NbMoC2 (P-6) was studied in HSE06 (remark: doubtful: it includes the strain energy of another functional's geometry), where its energy relative to the P-62m order equals -0.012 meV/atom. Within EAM (force field), CuAg7 (Fm-3m) (remark: without LO-TO splitting) is found to have a top optical phonon of 189 cm-1. Ag2Ti3 (I4/mmm) was studied in PBEsol, where its energy of formation equals -0.03 eV/atom. Within PET-OMat-S (machine-learned potential), Ni7W6 (R-3m) ((0001) biaxial strain, ε_∥ = +1.5%, ε_⊥ = 0) is found to have an energy relative to the unstrained cell of 10.37 meV/atom and a mean in-plane stress, positive in tension of 8.256 GPa.